formula, space group, theory, theoretical Eg [eV]
LaO2, "Fm-3m, No. 225", LDA (VWN), 0.0